Computed values

Mo3Nb in Cmmm | DFT (PBEsol) | D(E) averaged from about 0.2 eV below to about 0.2 eV above EF: 0.501 states/eV per atom | average Fermi velocity: 7.172 10⁵ m/s | isotropic shear modulus μ (Hill approximation): 109.9 GPa | modulus of elasticity (Hill average): 288.4 GPa | isotropic Poisson ratio (VRH): 0.312 | isotropic aggregate VP: 6.343 km/s
Al3Ni9C in P4/mmm | vdW-DF-cx | D(E) averaged from about 0.4 eV below to about 0.4 eV above EF: 0.642 states/eV per atom
MgCdTe2 in P-4m2, -2.4% uniaxial strain along [001] | DFT (PBEsol) | wavenumber of the lowest-lying optical phonon at the Brillouin zone centre (negative if imaginary): 41.13 cm^-1
zinc-blende SiGe in F-43m, +1.6% biaxial strain in the (001) plane | PET-MAD-S 1.6 (machine-learned potential) | strain energy Es: 4.477 meV per atom | avg. in-plane stress (+ = tension): 2.010 GPa
SnMg3Ge2Si2N8 in P1 | DFT (r2SCAN) | ρ_calc: 4.426 g/cm³ | mean NN distance: 1.864 Å | cell parameter a: 5.262 Å | b-axis length: 5.474 Å | lattice constant c: 6.583 Å | mean bond length between the Sn site and its 4 nearest neighbours: 2.291 Å
eta2-CuAl in C2/m, ε_biax = +1.2% in the (001) plane | EAM (force field) | strain energy Es: 3.665 meV per atom | avg. in-plane stress (+ = tension): 3.400 GPa
Li4BN2Cl in P4/mmm | PET-OMat-S (machine-learned potential) | wavenumber of the lowest-lying optical phonon at the Brillouin zone centre (negative if imaginary): 158.5 cm^-1
AgPt in P-6m2, +2.25% [0001] uniaxial strain | EAM (force field) | mean atomic volume: 15.7 Å³/atom